{"formula": "HfTa2SnSe8", "sg": "P2/m, monoclinic", "case": "two-dimensional crystal, 1-layer", "xc": "HSE06+D3(BJ)", "work function [eV]": 5.3}
{"formula": "Co2Pt2Ni5 (100) surface", "sg": "C2/m, monoclinic", "case": "10.2-Å-thick slab", "xc": "r2SCAN+rVV10", "work function [eV]": 4.5}
{"formula": "PtAgCu2 (100) surface", "sg": "I4/mmm, tetragonal", "case": "8.0-Å-thick slab", "xc": "r2SCAN", "work function [eV]": 4.8}
{"formula": "Zr4AuGe (101) surface", "sg": "P4/mcc, tetragonal", "case": "4.2-Å-thick slab", "xc": "LDA", "work function [eV]": 3.6}
{"formula": "AgAl (001) surface", "sg": "Fd-3m, cubic", "case": "10.0-Å-thick slab", "xc": "r2SCAN", "work function [eV]": 4.4}
{"formula": "Mg3Pd2In (110) surface", "sg": "P4/mmm, tetragonal", "case": "4.4-Å-thick slab", "xc": "rev-vdW-DF2", "work function [eV]": 4.0}
{"formula": "Pd3Se (100) surface", "sg": "Cmcm, orthorhombic", "case": "7.7-Å-thick slab", "xc": "r2SCAN+SOC", "work function [eV]": 4.2}
{"formula": "AuAsTe (100) surface", "sg": "C2/m, monoclinic", "case": "5.9-Å-thick slab", "xc": "r2SCAN+rVV10", "work function [eV]": 4.4}
{"formula": "Mn2VS4", "sg": "C2/m", "case": "(110) surface, 9.2 Å film", "xc": "PBEsol", "remark": "doubtful", "work function [eV]": 5.0}
{"formula": "Y2Rh2Zn", "sg": "Immm", "case": "(010) surface, 5.8 Å film", "xc": "PBEsol", "work function [eV]": 3.6}
{"formula": "Zr4NbN4 (100) surface", "sg": "I4/m, tetragonal", "case": "7.1-Å-thick slab", "xc": "HSE06", "work function [eV]": 2.3}
{"formula": "ScSeCl", "case": "v_{Se}^× defect in a sheet, cell size N_atoms = 36", "xc": "r2SCAN+D3(BJ)-ATM", "work function [eV]": 4.6}
{"formula": "Sc4Au3Sn (10-10) surface", "sg": "R-3m, rhombohedral", "case": "5.6-Å-thick slab", "xc": "PBEsol", "work function [eV]": 3.8}
{"formula": "Sn4SbP2 (10-11) surface", "sg": "R-3m, rhombohedral", "case": "7.0-Å-thick slab", "xc": "r2SCAN", "work function [eV]": 4.7}
{"formula": "TaIr", "case": "thin (101)-oriented layer, ≈11-Å-thick layer, film plane {210} in the underlying cubic frame", "xc": "LDA", "work function [eV]": 4.5}
{"formula": "Mg3Zr4 (0001) surface", "sg": "P63/m, hexagonal", "case": "7.5-Å-thick slab", "xc": "r2SCAN", "work function [eV]": 4.0}